DFT results

Within harmonic transition-state theory on RPBE//rev-vdW-DF2, SiH₂Br* dissociation to SiHBr* + H* at the (110) surface of molybdenum is found to have a log10 of the forward rate constant in s⁻¹ (200 °C) of 12.7, a log10 of the forward rate constant in s⁻¹ (300 °C) of 12.9, a log10 of the forward rate constant in s⁻¹ (400 °C) of 13.0 and a log10 of the backward rate constant in s⁻¹ (300 °C, per site at unit coverages) of 8.3.

Within PBE0-D3(BJ), gaseous Co(dmae)3 (dmae: 2-dimethylaminoethoxo) (remark: a ground state's spin is unsure) is found to have a dipole moment of 1.81 D, a HOMO energy of -5.55 eV, a calculated HOMO-LUMO gap of 3.90 eV, a zero-point energy of 1146.6 kJ/mol, a standard entropy at 298 K of 650 J/(mol K) and a harmonic wavenumber of the strongest infrared band of 3031 cm-1.

The reaction Sn* + F* + HCl(g) → SnCl* + HF(g) at a top Sn atom (originally bonded to 6 F) on SnF4(001) (1.65 nm² cell) was studied in ωB97M-V//r2SCAN+rVV10 (remark: not checked against measurements), where its reaction energy of the ligand's uptake equals -0.36 eV.

a single aluminum adatom on the aluminum/hafnium-terminated (001) face of CrB-structured HfAl (ideal, unreconstructed surface) was studied in PBEsol + transition-state theory with r2SCAN vibrations (remark: the same calculation in r2SCAN missed its lab check on pure metals' adatoms; this ideal face wouldn't be stable in equilibrium), where its log10 of the defect's own diffusion coefficient in cm²/s at 300 °C (along [100]) equals -5.9.

Within harmonic transition-state theory on rev-vdW-DF2, the surface reaction CH₂CH(ads) + O(ads) → C₂H₂(ads) + OH(ads) on Rh(211) (remark: this method missed its lab check on barriers) is found to have a log10 of the forward rate constant in s⁻¹ (200 °C, per site at unit coverages) of 2.1, a log10 of the forward rate constant in s⁻¹ (300 °C, per site at unit coverages) of 3.9, a log10 of the forward rate constant in s⁻¹ (400 °C, per site at unit coverages) of 5.2 and a log10 of the backward rate constant in s⁻¹ (300 °C, per site at unit coverages) of -1.3.

monoclinic (P21/c) Hf0.5Zr0.5O2 (clamped to the polar phase's (001) plane at +3% biaxial strain, in its own lowest orientation, one quasi-random Hf16Zr16O64 cell) was studied in DFT-PBEsol (remark: not checked against measurements), where its shortest edge of the pseudocubic cell equals 5.090 Å, its middle edge of the pseudocubic cell equals 5.185 Å and its longest edge of the pseudocubic cell equals 5.400 Å.

A complex of a boron substitutional on silicon and a fluorine substitutional on carbon in 4H-CSi (4H polytype, charge +2, Cs symmetry, local vibrational mode: the highest of 2, mostly of atoms other than the defect's B and F, in a phonon gap) was studied in DFT-r2SCAN, where its share of the mode's kinetic energy (on a C 1.64 Å from the defect's B) equals 0.22, its share of the mode's kinetic energy (on a nearby C, the higher in share of 2 such) equals 0.22, its share of the mode's kinetic energy (on a C 1.63 Å from the defect's B) equals 0.10, its share of the mode's kinetic energy (on a nearby C, the lower in share of 2 such) equals 0.08 and its share of the mode's kinetic energy (on the defect's B) equals 0.03.

Within r2SCAN+rVV10, the reaction Si-O + NH3 → Si-NH2 + H-O of one molecule with one Si-O bond in Si₂N₂O in the amorphous state (one bond chosen as representative, 1.64 Å long, coordination 1 O + 3 N at the attacked Si and 2 Si at the leaving O, angle at that O 114°) (remark: barely checked against measurements; a learned potential made the glass; other bonds change too; probably about 0.2 eV too low, to judge by coupled cluster on molecules; includes the molecule's move from another atom, where it may react more easily; the attacked bond doesn't fully break) is found to have an activation barrier (from the molecule's lowest state beside the bond) of 2.47 eV.

Within r2SCAN with a full core hole, an O atom (neighbours Ga at 1.87 Å (which has 4 O), Zn at 1.98 Å (4 O), Zn at 1.99 Å (4 O), In at 2.54 Å (4 O); 3.35 Å from the defect) at an O vacancy (charge 0; the missing O was bonded to 2 In and 1 Ga; nearest metals Ga at 1.5 Å, In at 1.8 Å, In at 2.5 Å, Ga at 3.4 Å and Zn at 3.5 Å) in a-InGaZnO (In:Ga:Zn = 3:1:2) (convolved with a 1 eV broadening function, energies calibrated on the observed peak of ZnO) (remark: not checked against measurements; a learned potential made the glass) is found to have a peak cross-section of the O K-edge absorption (1st of 2 peaks) of 1.17 Mb and a peak cross-section of the O K-edge absorption (2nd of 2 peaks) of 0.37 Mb.

Within PBE0-D3(BJ)//ωB97X-D3(BJ), the gas-phase ion-pair formation e⁻ + IrF2(NH2) → IrF2⁻ + NH2⁺ + e⁻ (remark: not checked against measurements) is found to have a thermochemical threshold energy at 0 K of 11.18 eV.

Within PBE0-D3(BJ), the gas-phase reaction Hf(NEt2)4 + H2O → Hf(NEt2)3(OH) + HNEt2 (remark: not checked against measurements) is found to have a reaction enthalpy at 298 K of -61.4 kJ/mol and a reaction entropy at 298 K and 1 bar of 44 J/(mol K).

Within DFT-PBEsol, interstitial N at the metastable form of the coincidence interface of Si-terminated NiSi2(111) with N-terminated TiN(111) (one solute atom per 0.88 nm², matched at 7:12 surface cells, rotated by 10.9°, TiN strained by -2.8% and -2.8%) (remark: not checked against measurements; an idealized interface, with no sites tried inside the TiN; the clean interface may be only metastable) is found to have a segregation energy from an interstitial site in bulk NiSi2 (negative if bound) (most stable site) of -1.60 eV.

the reaction Al(Me-amd)* → Al* + Me-amd* on Ru(10-11) (Me-amd: N,N'-dimethylacetamidinate) was studied in optB88-vdW//rev-vdW-DF2 (remark: this method puts whole depositions too far uphill), where its reaction energy (each species adsorbed separately) equals -0.14 eV.

a t-HfO₂ (101) slab in vacuum (P42/nmc, 5 cation layers) (hkl in the 3.6 × 3.6 × 5.2 Å cell setting, NH-for-O substitution at 2 per 45 Å² on each face) was studied in r2SCAN+rVV10 (remark: not checked against measurements; it may have no barrier to the lower form; only metastable), where its spacing between cation layers 1 and 2 (counted from the surface, mean of both faces) equals 2.893 Å and its spacing between cation layers 2 and 3 (counted from the surface, mean of both faces) equals 2.926 Å.

Within PW6B95-D3(BJ)//ωB97X-D3(BJ), gaseous Mo(SiH3O)2Cl2 (remark: the singlet is spin-contaminated, so the true gap may be twice this) is found to have an energy of the singlet relative to the triplet of 31.8 kJ/mol.

Within B2GP-PLYP-D3(BJ)//ωB97X-D3(BJ), dissociative electron attachment to gas-phase CH₂CHO yielding H⁻ and CHCHO (parent molecule: vinoxy radical) (remark: not checked against measurements; a species has a lower, rearranged form) is found to have a thermochemical threshold energy at 0 K of 4.14 eV.

Within RPBE//r2SCAN+rVV10, the etch step *IrCl2 + *Cl → IrCl3(g) (the Ir is an adatom, and takes Cl from the terrace) on Ir(111) with its terrace covered by 1.0 Cl per nm² (lateral cell area of 1.02 nm²) (remark: not checked against measurements; the initial surface has a lower form) is found to have a reaction energy (to the adsorbed product in its lowest form found) of -0.14 eV.

Within ωB97M-V//ωB97X-D3(BJ), the gas-phase oxidative addition Co(CH2CHCH2)(CO)2 + NH3 → CoH(CH2CHCH2)(NH2)(CO)2 (remark: this method missed its lab check on activation energies) is found to have an activation enthalpy at 298 K (from separated reactants, singlet path) of 141.3 kJ/mol.

A surface Ru atom (bonded to 6 Al and 4 Ru, and to N of the adsorbate; level with the adsorbate-free surface's top heavy atom; one of 2 alike) beside intact adsorbed NH on clean RuAl(110) slab (areal coverage of 1.00 per square nanometer) was studied in PBEsol ΔSCF on r2SCAN+rVV10 geometries (remark: its lab check passed, but had no case like this), where its core-level Ru 3d5/2 binding-energy shift (relative to the substrate's own line) equals 0.34 eV.

gaseous SbHCl (name: chlorohydridoantimony) was studied in ωB97X-D3(BJ), where its harmonic wavenumber (mode 1 of 3 in ascending order) equals 384 cm-1, its harmonic wavenumber (mode 2 of 3 in ascending order) equals 658 cm-1 and its harmonic wavenumber (mode 3 of 3 in ascending order) equals 1994 cm-1.

a pair of adjacent Se vacancies in the same atomic plane of a freestanding 2H-WSe₂ monolayer was studied in r2SCAN+rVV10 (remark: such values missed their lab check), where its transition level above valence band (0/-1) equals 1.35 eV, its transition level below conduction band (0/-1) equals 0.36 eV, its transition level relative to the vacuum level (0/-1) equals -4.00 eV, its transition level above valence band (-1/-2) equals 2.16 eV, its transition level below conduction band (-1/-2) equals -0.45 eV and its transition level relative to the vacuum level (-1/-2) equals -3.19 eV.

Within ωB97M-V//ωB97X-D3(BJ), gaseous VBr⁻ (anion of: vanadium monobromide) (remark: a ground state's spin is unsure) is found to have a ground-state spin multiplicity of 4.

Within RPBE on rescaled rev-vdW-DF2 geometries, substitutional Ru at a site 1.5 Å below the W(100) surface (remark: the same calculation in rev-vdW-DF2 missed its lab check on pure metals) is found to have a substitution energy (Ru taken from solid Ru, W returned to solid W) of 0.57 eV and a segregation energy (from the like site 4.6 Å deep, negative if this site is favored) of 0.01 eV.

Within r2SCAN+rVV10, W-site Te in free-standing 2H-WTe₂ single layer (remark: not checked against measurements) is found to have a formation energy when neutral (from solid Te and bcc W) of 3.43 eV.